{"compound": "MnNiIr2", "space_group": "I4/mmm", "method": "DFT (r2SCAN)", "λ_dip (reflectance) [nm]": 490, "reflectivity at the dip [%]": 63}